Calculated properties

According to r2SCAN+rVV10, Cs4InAsCl12 [P4/mmm] has a hole eff. mass (ab plane) of 1.7 m_e. At the r2SCAN+rVV10 level, VTlCsS₃ [#2] shows a valence-band hole effective mass at an angle of 4° to a of 1.9 m_e, a hole effective mass at 9° from [11̄1̄] of 5.0 m_e and a hole effective mass at 18° from [011̄] of 21 m_e. At the r²SCAN level, AlScAg₂O₄ [#164] shows a hole eff. mass (ab plane) of 1.0 m_e and a m*h,∥c of 1.6 m_e. According to r2SCAN+U, MnRbP₃O₉ [#146] has a m*h,∥c of 16 m_e. According to r²SCAN, PtNaKP₂ [#63] has a m*h,∥c of 0.14 m_e, a b-axis hole mass mh,b of 2.4 m_e and a hole effective mass along a of 14 m_e. At the r2SCAN+rVV10 level, CIPS (CuInP2S6) [Cc] shows a hole effective mass along a of 0.69 m_e, a b-axis hole mass mh,b of 0.77 m_e and a hole effective mass perpendicular to the ab plane of 33 m_e. According to r2SCAN+rVV10, NH4PH2S2 [Cmme] has a b-axis hole mass mh,b of 0.44 m_e, a m*h,∥c of 0.80 m_e and a hole effective mass along a of 32 m_e. According to r2SCAN+rVV10, Al₂Mg₂Se₃S₂ [#164] has a hole eff. mass (ab plane) of 0.90 m_e. At the r2SCAN+rVV10 level, RbPbAs [P63mc] shows a hole eff. mass (ab plane) of 0.61 m_e and a m*h,∥c of 0.29 m_e. At the r²SCAN level, BiGeSbO₆ [#149] shows a hole eff. mass (ab plane) of 0.80 m_e and a m*h,∥c of 0.49 m_e. At the r2SCAN+U level, Cs(UO₂)₂(C₂O₄)₂(OH)·H₂O [#11] shows a hole effective mass along [101̄] of 1.4 m_e and a b-axis hole mass mh,b of 10 m_e. At the r2SCAN+rVV10 level, C₁₉H₁₅ClN₄O [#9] shows a hole eff. mass (5° from c) of 8.2 m_e, a b-axis hole mass mh,b of 14 m_e and a hole effective mass at 5° from the normal to the bc plane of 16 m_e. At the r2SCAN+U level, MoTi₃Sr₄O₁₂ [#12] shows a hole effective mass perpendicular to the ab plane of 2.5 m_e, a b-axis hole mass mh,b of 2.6 m_e and a hole effective mass along a of 3.6 m_e. According to r²SCAN, AlLiP₄O₁₂ [#60] has a m*h,∥c of 4.7 m_e, a b-axis hole mass mh,b of 7.6 m_e and a hole effective mass along a of 30 m_e. At the r2SCAN+U level, ZnMnO₅As [#62] shows a hole effective mass along a of 1.3 m_e, a m*h,∥c of 1.3 m_e and a b-axis hole mass mh,b of 1.5 m_e. According to r²SCAN, BiBaBS₄ [#11] has a b-axis hole mass mh,b of 0.75 m_e, a hole effective mass at 3° from [101] of 2.1 m_e and a hole effective mass at 14° from [101̄] of 3.6 m_e.